With WC, we obtain for an ultrathin sheet of HfSTe a theoretical band gap of 0.0 eV.

With revPBE, we obtain for TlCrS2 (space group R3m) a net magnetic moment of 0.7 μB/atom. In the lab, TlCrS2 (phase not stated) shows a saturation moment per atom of 0.497 μB (powder, 3 K).

Calculations on W3Ru3AlSi2 (space group P-62m) with LAK yield a density of states at the Fermi level of 0.648 states/eV per atom.

With HSE06@PBE, we obtain for Mg4SnSiO8 (space group P2/m) (pressurized to 6 GPa) a theoretical band gap of 5.4 eV.

Calculations on W2ZrS6 (space group P3m1) (-1.5% biaxial strain in the (0001) plane) with DFT (LDA) (remark: doubtful) yield a density of states within about 0.2 eV of the Fermi level of 0.129 states/eV per atom.

With EAM (force field), we obtain for TaMo (space group Cmmm) (under biaxial strain of +1.5% in the (100) plane) an energy relative to the unstrained cell of 7.594 meV/atom and a mean in-plane stress, positive in tension of 4.841 GPa.

With HSE06@PBE, we obtain for BiNbBr8 (space group C2/m) (+1.5% biaxial strain in the (001) plane) a theoretical band gap of 1.4 eV.

Calculations on MnFe2Ni3 (space group P4/mmm) with DFT (LDA) yield a lattice constant a of 2.392 Å, a lattice constant c of 10.66 Å, a density of 9.332 g/cm³, a mean distance to the nearest neighbour of 2.392 Å, a shortest distance from Fe to its first shell of neighbours of 2.392 Å and a longest distance from Fe to its first shell of neighbours of 2.472 Å.